With HSE06 on r2SCAN+rVV10 geometries, we obtain for Si:HfO2 (tetragonal P42/nmc, 12.5 cat.% Si, clustered on adjacent cation sites) (fully relaxed Hf28Si4O64 supercell) (remark: not checked against measurements; the tetragonal cell is distorted, and is tetragonal only on average) a calculated electronic band gap (counting any defect levels) of 5.8 eV.
With PBEsol on r2SCAN geometries, we obtain for Fe impurity in nickel monoaluminide (No. 221) (rich limits from the elemental reference phases or the onset of spontaneous vacancy formation, neglecting secondary compound phases) (remark: the same calculation in r2SCAN missed its lab check; this route is in doubt) an equilibrium activation energy for diffusion by the Ni vacancy mechanism, relative to its most stable site (Ni-rich limit) of 4.48 eV and a Q (V_Ni mechanism, equilibrium, Al-rich, from the most stable site) of 2.92 eV.
With PBEsol on HSE06 geometries, we obtain for a carbon–hydrogen defect pair (C_i–H_i) in silicon (spin-1/2 center with charge 0 and roughly C1 symmetry) a total spin-up minus spin-down population of the C atoms of 0.01 electrons, a total spin-up minus spin-down population of the H atoms of 0.00 electrons and a total spin-up minus spin-down population of the Si atoms of 0.99 electrons.
With LDA, we obtain for tetragonal ZrO2:Ti (P42/nmc, Ti at 6.25% of cations) (εxx = εyy = -3% referred to the polar phase's (111) plane, this phase's own lowest-energy orientation, one SQS realization, Zr30Ti2O64) (remark: the same calculation in r2SCAN+rVV10 missed its lab check) a mean static dielectric constant at fixed strain of 32.8, a static permittivity normal to the film at fixed strain, with its fourfold axis at about 55° to the film's normal of 37.4, an ε_min^S (static, smallest principal value) of 19.5, an intermediate principal component of the static permittivity tensor (clamped) of 34.6 and a maximum principal static dielectric constant, strain-clamped of 44.3.
With CCSD(T)//ωB97X-D3(BJ), we obtain for gas-phase ZrClBr fragmenting into ZrBr and atomic chlorine (remark: not checked against measurements; a ground state's spin is unsure) a bond dissociation energy at 0 K of 5.44 eV.
With r2SCAN+rVV10//rev-vdW-DF2, we obtain for CH2C adsorbed on I-precovered Ir(111) with 3.9 I atoms per nm² (periodic surface cell of 1.03 square nanometres) (remark: the same calculation in rev-vdW-DF2 missed its lab check on clean surfaces) a formation energy w.r.t. CH4(g) + H2(g) of 1.85 eV and a ΔE_ads relative to the clean surface (positive = weaker adsorption) of 0.44 eV.
With r2SCAN, we obtain for an O atom (bonded to 2 In and 1 Ga; 3.93 Å from the defect) at an O vacancy holding one H (charge +1; as H on metal; the missing O was bonded to 1 In and 3 Zn; nearest metals Zn at 1.9 Å, Zn at 1.9 Å, Zn at 2.3 Å, In at 2.4 Å and Ga at 3.6 Å) in amorphous InGaZnO4 (cooled at 270 K/ps) (remark: such values missed their lab check; a learned potential made the glass) a C_Q (e²qQ/h) of ¹⁷O of 5.00 MHz and an asymmetry ηQ of the quadrupole coupling tensor of 0.43.
Calculations on an In atom (bonded to 6 O; 3.02 Å from the defect) at interstitial H (charge -1; as a hydroxyl; nearest metals Zn at 2.3 Å, Zn at 2.6 Å, Zn at 2.6 Å, In at 2.7 Å and Ga at 3.0 Å) in amorphous In-Ga-Zn oxide (In:Ga:Zn = 5:1:3) with r2SCAN (remark: such values missed their lab check, which had only other elements; a learned potential made the glass; it may ionize in a larger cell; metals trap two of the electrons, and in HSE06 such forms are almost never as stable as charge +1) yield a ¹¹⁵In NMR quadrupolar coupling parameter C_Q of -82 MHz and an asymmetry ηQ of the quadrupole coupling tensor of 0.38.
Calculations on the removal of one surface atom as Mo(g) on initially clean Mo(110) after adsorption of 7.2 Cl atoms per nm² (in-plane supercell area: 0.84 nm2) with rev-vdW-DF2//r2SCAN+rVV10 (remark: not checked against measurements; an upper bound) yield an energy cost of removal at the easiest site found, with any ligands abstracted from the surface of 7.59 eV.
Calculations on the initial uptake of (cyclopentadienyl)trimethoxohafnium after the inhibitor (dimethylamino)trimethylsilane (100 Pa; a full layer wherever it stays) on clean copper (111) versus OH-terminated amorphous SiO2 (4.1 OH/nm²) (partial pressure of the precursor: 10 Pa) with transition-state theory on optB88-vdW//r2SCAN+rVV10 (no better than guessing on published processes) (remark: r2SCAN+rVV10 missed its lab check on sticking probabilities; first steps on ideal surfaces, not a film's selectivity; one patch of a glass that a learned potential made; the limits are for a further step that takes 1 s or no time; the slab has a lower form; this approach missed its lab check on selectivity; uptake on SiO2 is rough) yield a lower bound on the uptake rate on Cu(111) relative to that on SiO2 at 150 °C, as log10 of 11.4, a lower bound on the uptake rate on Cu(111) relative to that on SiO2 at 250 °C, as log10 of 7.6, an upper end of the range of log10(rate on Cu(111) / rate on SiO2) for uptake at 150 °C of 13.0 and an upper end of the range of log10(rate on Cu(111) / rate on SiO2) for uptake at 250 °C of 11.1.
Calculations on interstitial H near the interface of pseudomorphic Al0.25Ga0.75N on GaN(0001) (5.0 Å into the Al0.25Ga0.75N from interface 1, the Ga face, (0001), of GaN against Al0.25Ga0.75N, bonded to 1 N at charge +1, bonded to 1 Al + 2 Ga at charge -1) with HSE06 (remark: one site in one model) yield a net spin magnetic moment in charge state +1 of 0.00 μB, a nearest-neighbour distance of the H atom (H–N), q = +1 of 1.006 Å and a Q(H) from IAO analysis, charge state +1 of 0.25 e.
With RPBE//rev-vdW-DF2, we obtain for the reaction Mo(NH2)F* → Mo(NH2)* + F* on Mo/N-terminated β-Mo2N(001) (remark: the program warned about an electronic state) an energy barrier for the surface reaction from the adsorbed initial state of 1.13 eV.
Calculations on TiN (Fm-3m) (in tension along [221], other stresses relaxed) with PBEsol yield a Cauchy stress at 1% tensile strain of 4.53 GPa, a Cauchy stress at 2.5% tensile strain of 11.0 GPa, a Cauchy stress at 5% tensile strain of 21.1 GPa, a Cauchy stress at 7.5% tensile strain of 30.3 GPa, a Cauchy stress at 10% tensile strain of 38.4 GPa and a Cauchy stress at 12.5% tensile strain of 45.2 GPa.
With HSE06 on r2SCAN+rVV10 geometries, we obtain for polar orthorhombic (Pca21) HfO2 with Ba on 3.12% of the cation sites and compensating vacancies on 1.56% of the O sites (clamped to the polar phase's (111) plane at 0% biaxial strain, in its own lowest orientation, one quasi-random Hf31BaO63 cell) (remark: not checked against measurements) a ΔE_HOMO relative to the polar Pca2_1 film, aligned at the anions of 0.00 eV and a conduction-band offset relative to the polar Pca21 film (anion-aligned) of 0.00 eV.
With LAK + Landauer transport, we obtain for fcc-Rh(111)/Cl/fcc-Rh(111) with an interfacial Cl areal density of 12.4 nm⁻² (layers from bottom to top, close-packed rows in parallel, the two leads related by a twin) (remark: the same calculation in r2SCAN missed its lab check on sharp joins of pure metals; an idealized interface; tunneling, so only an order of magnitude) an ASR (area-specific resistance) of 57.8 fΩ m², a mean electron reflectivity of 99.2 % and a G/A (Landauer) of 0.01716 ×10¹⁵ S/m².
With PBE0-D3(BJ)//ωB97X-D3(BJ), we obtain for gaseous MnF2⁻ (quintet, anion of: manganese difluoride) a septet electronic energy relative to the quintet of 0.31 eV.